Simulation summary

Crystal	Space group	System	Theory	Remark	Result
unsupported (001) slab of rutile TiO$_2$ (space group P42/mnm) containing 10 cation layers	-	2×2 cell, on both faces each of 2 O replaced by 2 Cl, 84 Å² cell	one-shot HSE06 on r2SCAN+rVV10 orbitals and geometries	not checked against measurements; these methods wrongly put other TiO2 phases below rutile	ΔE$_f$ with respect to the bulk rutile (P42/mnm) phase and free HCl and H$_2$O at 0 K 182.5 meV per cation
bixbyite diindium trioxide	Ia$\bar{3}$, no. 206	$\mathrm{Te_{O}}$, charge +1, spin 1/2, about C1 symmetry, nucleus: O with 3 In at 2.18 to 2.22 Å and 1 Te at 2.25 Å, 2.25 Å from the atom with the most spin	HSE	this charge is never the stable one	a$_{iso}$(¹⁷O) -155 MHz; anisotropic ¹⁷O hyperfine coupling constant b (A∥ = a + 2b) -41.6 MHz; ¹⁷O quadrupolar coupling constant C$_Q$ -4.23 MHz; η 0.38; site spin magnetisation (Voronoi-cell integration) 0.262 electrons; s-projected spin magnetization within the atom's PAW sphere 0.019 electrons
amorphous phase of In-Ga-Zn-O with 1:4:1 cation stoichiometry	-	Ga atom (with a share of the trapped electrons; neighbours O at 1.83, 1.90 and 1.91 Å; nearest metal In at 2.64 Å; 1.48 Å from the defect) at an O vacancy (charge 0; the missing O was bonded to 1 In, 1 Ga and 1 Zn; nearest metals Ga at 1.5 Å, In at 1.8 Å, Zn at 2.5 Å, Ga at 3.3 Å and Ga at 3.5 Å)	r²SCAN	a learned potential made the glass	gain ΔN$_s$ in sphere-integrated s-state occupation, referenced to the same atom in the defect-free system 0.08
a-In-Zn-O (cation ratio In:Zn = 5:1)	-	O atom (neighbours Zn at 1.96 Å (which has 4 O), In at 2.11 Å (5 O), In at 2.20 Å (4 O), In at 2.27 Å (6 O); 2.42 Å from the defect) at an O vacancy with one H 2.6 Å away (charge 0; as H on metal; the missing O was bonded to 3 In; the metals nearest to the vacant site are In at 2.0 Å, In at 2.1 Å, In at 2.3 Å, Zn at 3.3 Å and Zn at 3.3 Å)	LAK on r2SCAN geometries	a learned potential made the glass; it may ionize in a larger cell; this form is never the stable one in HSE06	s-projected atomic spin population (PAW sphere) 0.010 electrons; α minus β p-electron population in the atom's PAW sphere 0.072 electrons
the aqueous cleavage of the Al-O bond of Al(OH)2(H2O)-OSi(OH)3 (a cluster model of a silicate of Al) by HF	-	3 further explicit waters, etchant at 1 mol/L, a path on which the metal first binds the new group	ωB97M-V/C-PCM//B3LYP-D4	this method missed its lab check; includes the metal's uptake of water; the metal may hold too few waters; forms with a further bridge, which can be much lower, were left out	G$_{rel}$ of the reactant complex (RC) at 25 °C, with the infinitely separated reactants set to zero -18.8 kJ/mol; ΔG(separated reactants → TS2) at 25 °C (H transfer) -24.5 kJ/mol
amorphous GeSe	-	reaction Ge-Se + HF → Ge-F + H-Se of one molecule with one Ge-Se bond, at one 2.55 Å bond picked for a low transition state, with the attacked Ge bonded to 2 Se, and the leaving Se to 2 Ge at an angle of 107° to the bond	PBE0-D3(BJ) on r2SCAN+rVV10 geometries	a learned potential made the glass	computed E$_g$(Γ) before the molecule arrives 1.92 eV; computed E$_g$(Γ) of the cell in the reactant complex 1.94 eV
amorphous GeS2	-	one HF molecule, at one cell's bottleneck, centred 2.38 Å from the nearest atom of the undisturbed glass, closest contact H to S 2.01 Å	transition-state theory on r2SCAN+rVV10	not checked against measurements; a learned potential made the glass; uncertain by an order of magnitude or more; a real film may be far more permeable	log10(P in mol/m/s/Pa) for the given cell, dilute-gas regime, 200 °C -14.5; log10(P in mol/m/s/Pa) for the given cell, dilute-gas regime, 400 °C -14.6
F diffusion along the Σ11 (113)[1-10] symmetric tilt grain boundary in bcc W	-	-	RPBE	the same calculation in r2SCAN missed its lab check	E(substitutional F) − E(most stable F state there) 0.74 eV; E(F_i) − E(most stable F state there) 0.00 eV
molybdenum	Im$\bar{3}$m, no. 229	F-N complex (off-center substitutional F at the Mo site, interstitial N), 108 atoms in the defect-free supercell	r²SCAN	not checked against measurements; may include binding to the vacancy beside F; the interaction reaches far, so further shells and periodic images may matter	maximum binding energy among the configurations examined (attraction positive) 1.903 eV
aqueous cleavage of the Si-Si bond of Si(OH)$_3$-SiH$_2$BH$_3$⁻ (a cluster model of boron-doped silicon) by OH⁻	-	associative attack at 1 molar etchant, with 3 more water molecules included explicitly	DLPNO-CCSD(T)/CBS//B3LYP-D4 plus ωB97M-V/SMD solvation	this method missed its lab check; continuum solvation is poor at so high a charge	G$_{rel}$ of the reactant complex (RC) at 25 °C, with the infinitely separated reactants set to zero -3.9 kJ/mol; Gibbs free energy change at 25 °C from the separated reactants to transition state 1 (Si-O bond-forming step) 54.7 kJ/mol; ΔG(INT) vs. separated reactants (adduct, 25 °C) 38.0 kJ/mol; free energy of the second transition state (Si–Si bond breaking with hydrogen transfer) with respect to the isolated reactants at 25 °C 80.1 kJ/mol; free energy of the product complex with respect to the isolated reactants at 25 °C -116.7 kJ/mol
(3OH + H$_2$O)/GaN(0001) with one adsorbate on each top-layer Ga	-	C atom (in C2H5Zn; bonded to 2 H, C and Zn) of the adsorbed product of the step O-H* + ZnEt2 → O-ZnEt* + C2H6, surface coverage 0.95 nm⁻²	PBEsol ΔSCF on r2SCAN+rVV10 geometries	not checked against measurements; the slab has an unscreened polarization field; the surface is metastable, as it has a lower form; the product may have lower forms	ΔE$_B$(C 1s) vs. C bonded to 2 H, C and Zn in the free ZnEt2 molecule -1.47 eV
InGaZnO$_4$ in the R3m structure with 11.1% Se occupancy of the Ga positions (dopant density 1.4×10²¹ cm⁻³)	-	gallium and zinc occupying different crystal layers, neutral dopant superlattice, r2SCAN cell parameters of the undoped host, site symmetry m (C$_s$), SOC excluded	r²SCAN	not checked against measurements; another form is close in energy, and other methods may prefer it	computed mean height above the valence band edge of the majority-spin impurity band in the forbidden gap 0.87 eV; computed E$_{min}$ − E$_{VBM}$ for the majority-spin impurity band in the gap 0.82 eV; computed in-gap IB maximum, E$_{max}$ − E$_v$ (majority spin) 0.90 eV; electron filling of the in-gap majority-spin dopant band 100 %; Se-projected weight of the in-gap impurity band (majority spin) 43 %; contribution of the atoms neighboring Se to the majority-spin in-gap impurity band 37 %
isolated B adatom on Nb(110)	-	-	RPBE	not checked against measurements; the adatom is metastable, as it's lower once it enters or rearranges the surface	energy change on adsorbing an isolated atom on the surface (negative if bound) -5.728 eV
adsorbed ScCl$_3$ on Al$_3$Sc(111) (mixed Al/Sc termination, C$_2$H$_5$ precoverage 5.2 nm⁻²)	-	surface cell area 1.16 nm²	rev-vdW-DF2	-	maximum Sc–Cl bond distance in the adsorbate 2.33 angstrom
reaction AlH(CH3)2* → Al(CH3)2* + H* on Al-terminated RuAl(100) precovered with 1.9 chd per nm²	-	1.61 nm² cell, chd: 1,3-cyclohexadiene	harmonic transition-state theory on rev-vdW-DF2	this method missed its lab check on clean surfaces' barriers; the program warned about an electronic state	log10 k$_{fwd}$ (s⁻¹) at 200 °C 3.3; log10 k$_{fwd}$ (s⁻¹) at 300 °C 5.1; log10 k$_{fwd}$ (s⁻¹) at 400 °C 6.4; lg(k$_{rev}$/s⁻¹) at 300 °C, site-normalised, unit coverages 10.4; log10(reaction probability per collision from the gas) at 300 °C, site blocking by the layer ignored 0.0
reaction Ir(MeCp)* → Ir(cyclo[C(CH2)CHCHCHCH])* + H* on Ir(100)	-	-	RPBE//rev-vdW-DF2	this method puts whole depositions too far uphill; an adsorbate's ring lies on the surface, and has nearly left its metal	reaction energy with each species adsorbed separately 0.29 eV
F-terminated m-HfO$_2$($\bar{1}$11) (18.3 F nm⁻²)	-	reaction Hf* + 4 F* + 2 iPrOH(g) → Hf vacancy + HfF2(OiPr)2(g) + 2 HF(g) at a top Hf atom (originally bonded to 6 F; already out on the surface, 6.3 Å from its lattice site), rebuilt surface, 1.31 nm² simulation cell	ωB97M-V//r2SCAN+rVV10	r2SCAN+rVV10 missed its lab check on which materials etch; the surface has many rebuilt forms, and lower ones may exist; the surface is metastable, as it has a lower form	ΔE$_{overall}$ per atom removed 3.27 eV
Al dangling bond (backed by three N) with added NH2 near the interface of Si3N4 on the polar faces of Al0.25Ga0.75N	-	site in Al$_{0.25}$Ga$_{0.75}$N, distance to interface 1 = 0.7 Å, Al$_{0.25}$Ga$_{0.75}$N(0001) metal face next to Si$_3$N$_4$	HISS	one site in one model; the site was built around H, so may be tight; a lower structure may be missing; its depth differs with its charge; not checked against measurements	free-radical NH$_2$ binding energy (positive for binding), total charge 0 unchanged 3.74 eV; binding energy (bound if positive) w.r.t. the free NH$_2$ radical, p-type limit with E$_F$ at the VBM of Al$_{0.25}$Ga$_{0.75}$N 0.04 eV; E$_{bind}$ (gas-phase NH$_2$ radical reference, >0 = bound), E$_F$ at midgap of Al$_{0.25}$Ga$_{0.75}$N 2.34 eV; NH$_2$ dissociation energy to the free NH$_2$ radical, Fermi level at the conduction-band edge of Al$_{0.25}$Ga$_{0.75}$N 3.74 eV
the aqueous cleavage of the Si-O bond of SiH(SiH3)2-OH (a cluster model of silicon) by OH⁻	-	3 further explicit waters, etchant at 1 mol/L, associative path	LC-ωPBE-D3(BJ)/SMD//B3LYP-D4	this method missed its lab check	ΔG‡(25 °C, largest rise from reactants or any earlier minimum) 51.1 kJ/mol; log10(k$_{Eyring}$/s⁻¹) per bond at 25 °C with 1 mol/L etchant 3.8
dissociative (e,2e) ionization of gas-phase Fe(CO)$_4$(N$_2$) to CO⁺ and neutral Fe(CO)$_3$(N$_2$)	-	-	r2SCAN-D4//ωB97X-D3(BJ)	the double hybrid and the other functionals disagree	thermochemical reaction threshold ΔE(0 K) 15.35 eV
oxygen vacancy with incorporated nitrogen near the interface between amorphous HfO$_2$ and the amorphous Al$_2$O$_3$ beneath it	-	z = 0.1 Å into amorphous Al$_2$O$_3$, with z = 0 at interface 1	HSE	one site in one model; the defect moves or rebonds away from this site; its depth differs with its charge	spin-only total magnetic moment of the supercell, charge state +5 0.00 μ_B; minimum bond length at the N atom (N–O bond), charge state +5 1.226 angstrom; Q(N) from IAO analysis, charge state +5 0.40 e
wurtzite zinc monoxide	P6$_3$mc, no. 186	$\mathrm{P_{O}}$, net spin moment: 0 μB for charge +7, 1 μB for charge +6	HISS	it has rearranged away from the named sites; the same atoms are lower as another defect; an unsure charge correction; one vibration describes it poorly; such values missed their lab check	Huang–Rhys factor on the q = +7 potential energy surface, starting from the q = +6 structure 76; effective harmonic phonon energy of the q = +7 potential energy curve in the +7/+6 configuration coordinate diagram 18 meV; effective harmonic phonon energy of the q = +6 potential energy curve in the +7/+6 configuration coordinate diagram 23 meV
Mg-substituted SiGe (F-43m, 1.56% Mg occupancy on the Ge site, 3.7×10²⁰ cm⁻³)	-	ordered alloy phase, periodic dopants in the neutral charge state, undoped r2SCAN lattice vectors, spin-orbit effects omitted	LAK on r2SCAN geometries	not checked against measurements; its carriers are neither clearly free nor bound; the valence band edge is ill-defined	doping-induced energy shift of the lowest VBM sublevel, minority spin -0.225 eV; spectral weight of the lowest-energy component of the split valence band maximum in the minority-spin channel 49 %; doping-induced shift of the second-lowest level of the split valence band edge (minority spin) 0.339 eV; spectral weight of the second-lowest VBM-derived level (minority spin) 50 %
a-In-Ga-O (cation ratio In:Ga = 1:5)	-	Ga atom (bonded to 5 O; to 4 O without the defect; 3.62 Å from the defect) at an O vacancy holding one H (charge +1; as H on metal; the missing O was bonded to 3 Ga; nearest metals Ga at 1.5 Å, Ga at 1.9 Å, Ga at 3.4 Å, Ga at 3.6 Å and Ga at 3.6 Å)	HSE06 on r2SCAN geometries	such values missed their lab check; a learned potential made the glass; includes a lasting rearrangement of the glass	gallium-71 quadrupolar coupling C_Q 11.0 MHz